gaseous Au(OH) (name: hydroxogold) was studied in ωB97X-D3(BJ), where its Au–O distance equals 1.961 angstrom.